r²SCAN+rVV10 predicts that Na2TbAcSe4 (space group P2/m) has an effective mass of electrons of 0.55 m_0.
r2SCAN predicts that Ni<sub>5</sub>Al<sub>3</sub> (space group #65) has an imaginary part of the interband dielectric function at 3 eV of 8.6 and an imaginary part of the interband dielectric function at 5 eV of 11.
r2SCAN gives MnTi<sub>4</sub>S<sub>8</sub> (space group #12) a cell volume per atom of 19.0 A^3/atom.
r2SCAN gives Mn<sub>2</sub>Co<sub>2</sub>Ni<sub>2</sub>InGa (space group #115) a Mn 3d projected DOS at the Fermi level (states/eV per Mn atom) of 0.29, a Co 3d projected DOS at the Fermi level (states/eV per Co atom) of 0.28, a Ni 3d projected DOS at the Fermi level (states/eV per Ni atom) of 0.19, an In 5s projected DOS at the Fermi level (states/eV per In atom) of 0.032, an In 5p projected DOS at the Fermi level (states/eV per In atom) of 0.22 and a Ga 4s projected DOS at the Fermi level (states/eV per Ga atom) of 0.041.